Computed values

At the PET-OMat-S (machine-learned potential) level, Ag2 Hf1 Se3 (space group C2/m) shows a volume of 24.6 Å³ per atom.

At the RPA@PBEsol level, Cr2 Hf1 N1 (space group Amm2) (remark: doubtful: it includes the strain energy of another functional's geometry) shows an energy relative to the Cmmm order of 235.3 meV/atom.

According to HSE06 hybrid DFT, Co5 Fe2 Ni5 (space group C2/m) has a net magnetic moment of 1.65 μB per atom.

According to N12-SX, CoPd2NiSi4 (space group Pm) has a calculated band gap of 0.00 eV.

At the r2SCAN meta-GGA level, RbPbP (space group P63mc) shows a formation energy of -0.39 eV per atom.

At the MVS level, K2CdGe (space group Cmcm) shows a mean electron effective mass of 0.57 electron masses.

At the GGA-PBEsol level, FeCu4S5 (space group I-4) shows a density of states within about 0.2 eV of the Fermi level of 0.572 states/eV per atom, a spin polarisation near the Fermi level of 37.71 % and a largest spin moment on one atom of 2.005 μB.

At the MACE-MPA-0 (machine-learned potential) level, Ga1 Na1 O4 Pb2 (space group I-42m) (remark: without LO-TO splitting) shows a highest zone-center phonon frequency of 522 cm⁻¹.

At the HSE06 hybrid DFT level, ordered Hf2Zr0.5Ti0.5N2O3 (space group Cm) shows an onset of strong absorption (10 per μm) of 3.811 eV, a reflectance at 589 nm of 16.00 %, a refractive index at 589 nm of 2.333, an extinction coefficient at 589 nm of 0.000, a refractive index at 193 nm of 2.534 and an extinction coefficient at 193 nm of 1.082.

According to HISS+SOC, Al1 Nb2 V3 (space group P4/mmm) has a density of states within about 0.2 eV of the Fermi level of 0.713 states/eV per atom.

According to HSE06 hybrid DFT, ordered Zn0.2Cd0.8S0.8Se0.2 (space group P1) has a longest distance from S to its first shell of neighbours of 2.558 Å.

At the HSEsol level, TiSi2O6 (space group C2) shows a calculated smallest direct gap of 6.056 eV.

According to GW (G0W0@HSE06), B1 Cu2 In1 Te4 (space group I-4) has a calculated smallest direct gap of 1.718 eV.

At the TPSSh level, ordered Cu2ZnSn0.5Ge0.5Se4 (space group C2) (at 1.5 GPa) shows a calculated smallest direct gap of 0.780 eV.

At the GGA-PBEsol level, CaLiSeF (space group P4/nmm) (remark: doubtful) shows a hole mass (harmonic mean over directions) of 0.754 m_e.

According to r2SCAN meta-GGA, Cl6 Cu2 In1 Tl1 (space group R-3) has a mean electron effective mass of 0.48 electron masses.